Task: estimate the PBE+D3(BJ) result for Sb4Se3Te3 in P-1.
Answer: lattice constant a 4.141 Å, lattice constant b 7.133 Å and lattice constant c 10.17 Å

Task: estimate the SevenNet-0+D3(BJ) (machine-learned potential) result for the (10-10) surface of Cs2ZrF6 in P-3m1 (10.7 Å film).
Answer: surface energy 0.27 J/m²

Task: estimate the PBEsol result for a nanosheet of 1T-titanium(IV) selenide (3 layers).
Answer: work function 5.46 eV

Task: estimate the LDA result for orthorhombic MnNi2Ge2 in Cmcm, No. 63 (remark: doubtful: a label or description may not fit the structure that was computed).
Answer: lattice constant a 3.961 Å, lattice constant b 6.670 Å, lattice constant c 9.616 Å, density 8.304 g/cm³, mean distance to the nearest neighbour 2.309 Å and shortest distance between two atoms 2.250 Å

Q: What does PBE+D3(BJ) give for a nanosheet of rhombohedral LaYGeI2 in R3m, No. 160 (1 layer)?
A: The formation energy is -1.40 eV per atom.

Task: estimate the PBEsol result for monoclinic RuCo4 in C2/m, No. 12 (remark: doubtful).
Answer: net magnetic moment 0.99 μB per atom

Q: What does MACE-MPA-0+D3(BJ) (machine-learned potential) give for a neutral Cd vacancy (V_Cd) (site 2 of 2) in trigonal CdZn2O3 in P3m1, No. 156 (36-atom cell, from the pure elements)?
A: The formation energy is 3.94 eV.

Q: What does PBEsol give for the (111) surface of L12 AlCu3 in Pm-3m (4.3 Å film) (remark: doubtful)?
A: The density of states within about 0.2 eV of the Fermi level is 0.435 states/eV per atom.

Q: What does PBEsol give for trigonal ordered CuTe0.5Se0.5 in P3m1, No. 156?
A: The density of states within about 0.4 eV of the Fermi level is 0.338 states/eV per atom.

Q: What does HSE06@PBE give for the (11-20) surface of LaYO3 in P3m1 (7.6 Å film)?
A: The ionization potential is 5.34 eV.

Q: What does LDA give for a neutral Nb-on-Hf antisite in HfNbCN in R3m (28-atom cell, from the pure elements) (remark: doubtful: it includes the strain energy of another functional's geometry)?
A: The formation energy is 1.34 eV.

Q: What does WC give for the (11-20) surface of SnGe4STe4 in R3m (8.4 Å film)?
A: The ionization potential is 4.75 eV.

Q: What does RPBE give for a neutral native O interstitial (O_i) in monoclinic Ba2PbTiO6 in Cm, No. 8 (30-atom cell, from the pure elements) (remark: doubtful: it includes the strain energy of another functional's geometry)?
A: The formation energy is 1.48 eV.

Q: What does PBE give for a neutral native Nb interstitial (Nb_i) in orthorhombic YNbSi4 in Amm2, No. 38 (30-atom cell)?
A: The density of states within about 0.4 eV of the Fermi level is 0.378 states/eV per atom.

Q: What does PBEsol give for the (100) surface of RuCoGeSi in P21 (4.6 Å film)?
A: The mean distance to the nearest neighbour is 2.347 Å, the distance between the film's outermost nuclei is 3.581 Å and the shortest distance between two atoms is 2.317 Å.

Task: estimate the PBE0@PBE result for a (110) slab of tetragonal Na2HgO2 in I4/mmm, No. 139 (4.9 Å film).
Answer: calculated band gap 4.33 eV

Q: What does PBEsol give for LiCl in Immm (under -2% of biaxial strain in the (110) plane)?
A: The lattice constant a is 3.507 Å, the lattice constant b is 3.622 Å and the lattice constant c is 4.960 Å.

Q: What does PBEsol give for trigonal In3P2Sb in P3m1, No. 156?
A: The lattice constant a is 4.304 Å and the lattice constant c is 10.60 Å.

Task: estimate the r2SCAN result for a (001) slab of B20 iron monosilicide (4.4 Å film) (remark: doubtful: it includes the strain energy of another functional's geometry).
Answer: surface energy 2.67 J/m²

Q: What does r2SCAN give for a neutral Te vacancy (site 1 of 2) in Cd5S2SeTe2 in Cm (30-atom cell, from the pure elements)?
A: The formation energy is 2.34 eV.

Q: What does PBEsol give for a (001) slab of monoclinic NiAu in C2/m, No. 12 (17.1 Å film)?
A: The density of states within about 0.2 eV of the Fermi level is 1.264 states/eV per atom, the spin polarisation near the Fermi level is -64.70 % and the largest spin moment on one atom is 0.596 μB.

Q: What does PBEsol give for tetragonal Sr2HfZrO6 in I4/m, No. 87?
A: The lowest optical phonon at the zone centre (negative if imaginary) is -78.28 cm⁻¹, the mean electronic relative permittivity is 4.561, the long-wavelength refractive index (mean over directions) is 2.136 and the birefringence (extraordinary less ordinary index) is 0.035.

Q: What does PBEsol give for a (0001) slab of corundum-type diindium trioxide (9.7 Å film)?
A: The ionization potential is 6.59 eV.
Experimentally, In2O3 (Ia-3) has an ionisation energy of 8.15 eV.

Q: What does LDA give for a nanosheet of rhombohedral BiSbS3 in R3m, No. 160 (1 layer) (remark: doubtful)?
A: The electron affinity is 5.50 eV.

Task: estimate the LDA result for cubic Hf2Mn in Fd-3m, No. 227.
Answer: density of states within about 0.4 eV of the Fermi level 0.929 states/eV per atom

Task: estimate the PBE result for Sb substituting for Mo (Sb_Mo) (site 2 of 2) in hexagonal MoN (molybdenum mononitride) in P6_3/mmc, No. 194 (6.25% Sb).
Answer: density of states within about 0.4 eV of the Fermi level 0.436 states/eV per atom

Task: estimate the PBE0@PBE result for a neutral Te vacancy (site 1 of 3) in Ga8Te3Se3S2 in P3m1 (48-atom cell).
Answer: calculated widest gap near the Fermi level 1.504 eV and calculated gap between filled and empty levels 1.504 eV

Task: estimate the PBE result for the (100) surface of PdAu3 in C2/m (9.4 Å film).
Answer: density of states within about 0.2 eV of the Fermi level 0.400 states/eV per atom

Task: estimate the PET-OMat-S (machine-learned potential) result for Ca3Au in Pnma.
Answer: formation energy -0.49 eV per atom

Task: estimate the PBE0 result for rhombohedral Pb2SnTiO6 in R3m, No. 160.
Answer: calculated widest gap near the Fermi level 4.612 eV and calculated gap between filled and empty levels 4.612 eV

Q: What does HSE06@PBE give for a nanosheet of rhombohedral dibismuth triselenide in R-3m, No. 166 (3 layers)?
A: The ionization potential is 5.84 eV.

Q: What does WC give for the (100) surface of CrTaO4 in Pmn21 (6.1 Å film) (remark: doubtful: it includes the strain energy of another functional's geometry)?
A: The surface energy is 1.26 J/m².